First-principles data

## AgCo₇ (P-6m2)
SevenNet-l3i5 (machine-learned potential) results
lowest optical phonon at the zone centre (negative if imaginary): 27.71 cm⁻¹

## IrF₄ (Fdd2)
SCAN+rVV10 results
largest spin moment on one atom: 0.697 μB